First-principles data

Mn3W3Si2 (R32) was studied in LDA (remark: doubtful: it includes the strain energy of another functional's geometry), where its energy of mixing from Mn3Si and W3Si in the Pm-3n structure equals 5.355 meV/atom.